DFT results

gas-phase dissociation BCl2(OEt) → BCl(OEt) + Cl
functional: CCSD(T)//ωB97X-D3(BJ)
remark: not checked against measurements
BDE at 0 K: 5.12 eV